First-principles data

half-Heusler HfPdSn was studied in r2SCAN, where its E_hull equals 0.0 meV/atom, its cohesive energy (E_coh) equals 5.35 eV atom⁻¹, its density ρ equals 10.6 g/cm3 and its formation energy with SOC equals -0.772 eV atom⁻¹. V6RuRh (space group Cmmm) was studied in r2SCAN, where its V-3d N(EF) per eV per V atom equals 0.76, its Ru-4d N(EF) per eV per Ru atom equals 0.31 and its Rh-4d N(EF) per eV per Rh atom equals 0.40. Tl4LaY3Te8 (space group R-3m) was studied in r2SCAN+rVV10, where its minimum yttrium–tellurium bond distance d_min equals 3.10 Å, its minimum lanthanum–tellurium bond distance d_min equals 3.19 Å and its minimum thallium–tellurium bond distance d_min equals 3.38 Å. Within r2SCAN, K6Si2O7 (space group P21/c) is found to have a 3p-projected electron count per K site in the occupied bands of 5.9, an occupied K 3p band center relative to the valence band maximum of -12.26 eV, a 3p-projected electron count per Si site in the occupied bands of 0.9, an occupied Si 3p band center relative to the valence band maximum of -3.18 eV, a 2p-projected electron count per O site in the occupied bands of 5.2 and an occupied O 2p band center relative to the valence band maximum of -1.68 eV. Within r2SCAN, Sc3PdGa3 (space group C2/m) is found to have a reflectivity at 450 nm of 42 %, a reflectivity at 550 nm of 49 %, a reflectivity at 633 nm of 52 % and a reflectivity at 650 nm of 53 %. Within r2SCAN, Sc4GeSe2 (space group Cmcm) is found to have an average volume per atom of 21 Å^3/atom. CsMnNpS3 (space group P21/m) was studied in r2SCAN+rVV10, where its formation enthalpy equals -1.7 eV atom⁻¹. Within r2SCAN+U+rVV10, MnICl (space group P21/m) is found to have a formation enthalpy of -1.2 eV atom⁻¹.